Calculated properties

Compound; Space group; System; Method; Remark; Result
zinc-blende gallium monoarsenide; F-43m; Mg_{Ga}–Si_{Ga}, charge 0, Cs symmetry, local vibrational mode: the 4th highest of 6; DFT (r2SCAN); -; harmonic wavenumber shift Δν̃ of the ²⁶Mg-labelled defect relative to the ²⁴Mg defect -9.9 1/cm
Hf2Si2O5N2 glass; -; reaction Si-N + HBr → Si-Br + H-N of one molecule with one Si-N bond, at one 1.75 Å bond picked for a low transition state and as typical, with the attacked Si bonded to 2 O and 2 N, and the leaving N to 3 Si at angles of 110° and 120° to the bond; PBE0-D3(BJ) on r2SCAN+rVV10 geometries; "not checked against measurements; a learned potential made the glass; other bonds change too; the search is unsure in glasses with a metal"; energy of the unreacted molecule adjacent to the bond vs. the isolated molecule and guest-free glass 1.28 eV
amorphous phase of Co2Si; -; melt-quench structure, spins initialised parallel, frozen ions; r2SCAN + Kubo-Greenwood on PBEsol geometries; "the same calculation in PBEsol missed its lab check on glasses; this functional tends to overestimate metals' moments; a learned potential made the glass"; "spin-resolved residual resistivity, spin parallel to the initial moments 260 μΩ·cm; residual resistivity of the spin channel antiparallel to the starting moments 580 μΩ·cm"
tantalum disilicide (TaSi2); P6222; Rh diffusing by the vacancy mechanism, occupying the Ta lattice site, associated with a missing Ta atom; DFT (r2SCAN); not checked against measurements; solute–vacancy binding energy (positive = attractive) 0.30 eV
amorphous sp²-BN; -; reaction B-N + H2S → B-SH + H-N of one molecule with one B-N bond, one representative bond, d(B–N) = 1.51 Å, forming ∠B–N–B = 102° and 125°, attacked B bound to 3 N, leaving N to 3 B; r2SCAN on r2SCAN+rVV10 geometries; "the same calculation in r2SCAN+rVV10 missed its lab check on reaction energies; the glass is a bond-switching model; other bonds change too"; net reaction energy E_rxn (reference: molecule in vacuum and empty glass matrix, negative values favorable) 1.35 eV
exit-channel complex of the gas-phase MoOCl3 + Al(C2H5)3 → MoO(C2H5)Cl2 + Al(C2H5)2Cl ligand exchange; -; multiplicity = 2; PBE0-D3(BJ)//ωB97X-D3(BJ); not checked against measurements; ΔH(298 K) relative to separated reactants -198.3 kJ/mol
alpha-quartz SiO2; P3221; C on O's site next to interstitial K, charge +1, spin 1, about C1 symmetry; r2SCAN on HSE06 geometries; "such values missed their lab check; not corrected for spin contamination"; "D_SS 25066 MHz; magnitude of the spin-spin contribution to the fine-structure parameter E 226 MHz"
ScF3(100) at its fivefold site; -; ligand transfer F* + Si(CH3)3(NMe2) → NMe2* + SiF(CH3)3, which hands NMe2 to a top Sc atom (originally bonded to 5 F), 1.62 nm² slab cell; r2SCAN+rVV10; not checked against measurements; "ΔE_ads before reaction (negative if bound) -1.77 eV; final-state energy before desorption, relative to the separated reactants -0.52 eV; ΔE_r between separated reactants and separated products, surface in its lowest-lying structure found -0.01 eV"
amorphous In-Ga oxide (In:Ga = 1:5); -; "O atom (bonded to 3 Ga; 3.98 Å from the defect) at interstitial H (charge +1; as a hydroxyl; nearest metals Ga at 2.4 Å, Ga at 2.5 Å, In at 2.5 Å, Ga at 2.7 Å and Ga at 3.3 Å)"; DFT (r2SCAN); "not checked against measurements; a learned potential made the glass; without the cell's charged background, about 0.2 eV higher per unit of positive charge; with the core hole its sign may differ"; "initial-state O 1s core-level shift (CLS) from the mean O binding energy in the defect-free film 0.24 eV; ΔE_B(O 1s, initial state) with respect to the same site in the defect-free cell 0.16 eV"
In2O3 in the amorphous phase; -; "In atom (with a share of the trapped electrons; neighbours O at 2.08, 2.08, 2.19 and 2.25 Å; nearest metal In at 2.88 Å; 1.7 Å from the defect) at an O vacancy (charge 0; the missing O was bonded to 4 In; nearest metals In at 1.7 Å, In at 2.2 Å, In at 2.3 Å, In at 2.6 Å and In at 3.8 Å)"; HSE06 ΔSCF on r2SCAN geometries; "not checked against measurements; a learned potential made the glass; it may ionize in a larger cell; includes a lasting rearrangement of the glass"; In 3d XPS binding energy shift vs. the mean over In atoms in the defect-free film -0.61 eV
wurtzite aluminium nitride; P63mc; Li_{Al}–Li_{Al}, charge -1, spin 1/2, about C1 symmetry, nucleus: Al with 4 N at 1.86 to 1.95 Å, 1.95 Å from the atom with the most spin; r2SCAN on HSE06 geometries; "the ground state is unsure; the isotropic part lacks core polarization"; "²⁷Al isotropic hyperfine coupling constant -10.4 MHz; b(²⁷Al) = (A_∥ − A_iso)/2 1.59 MHz"
second intermediate in the aqueous cleavage of the Ge-O bond of Ge(OH)3-OH by HF; -; "3 further explicit waters, etchant at 1 mol/L, associative path; at this point: adduct"; ωB97M-V/SMD//B3LYP-D4; -; "Wiberg bond index of the Ge–O bond to the leaving group 0.43; IAO charge on the leaving O -0.71 e"
PH3 adsorbed on the clean RuO2(110) surface; -; coverage 0.85 per nm², reacted: split into PH2 (on O and Ru) and H (on Ru), 1 P-H bond opened; r2SCAN+rVV10; "this method missed its lab check; the slab's magnetism is unchecked; the slab's magnetism is probably much exaggerated; other products may be lower"; adsorption energy of the reacted state relative to the gas-phase molecule (negative if exothermic) -2.24 eV
anatase titanium(IV) oxide; I41/amd; N_{O}–Y_{Ti}, charge +1, spin 1/2, about Cs symmetry, nucleus: O with 3 Ti at 1.91 to 1.99 Å, 2.7 Å from the atom with the most spin, mean of 2 alike; r2SCAN on HSE06 geometries; in a test radical the isotropic part was over 25% off the all-electron value; "isotropic hyperfine parameter a for ¹⁷O -5.85 MHz; axial component of the ¹⁷O hyperfine tensor, (A∥ − A_iso)/2 -3.10 MHz"
β-Si3N4(0001) surface terminated with 6.0 NH2 and 6.0 NH per nm²; -; "band of the free N-H stretch of hydrogen-bonded NH2 bonded to Si (the lower in wavenumber of 2 such; one mode per cell) at the reacting site before the step N-H* + N-Hf(NH2)3* → (N)2Hf(NH2)2* + NH3 (earlier: HfCl4 binds at N-H and loses Cl as HCl, then NH3 replaces the grafted group's Cl with NH2, releasing HCl (three times)), 1.5 nm² per periodic cell"; rev-vdW-DF2; not checked against measurements; infrared band strength per cell for out-of-plane polarisation 0.2 km/mol
β-ZrF4 (100) surface; -; ligand transfer F* + CH3COCl → Cl* + CH3COF, which hands Cl to a top Zr atom (originally bonded to 6 F), 1.54 nm² slab cell; r2SCAN+rVV10; "this method missed its lab check on barriers; a higher saddle may lie on the way; a lower path may exist"; "energy barrier from the adsorbed state 0.97 eV; transition-state energy vs. reactants at infinite separation -0.34 eV; reverse barrier from an intermediate 0.09 eV; overall activation energy with desorption included, taken as the largest climb from any state to a later one 1.40 eV"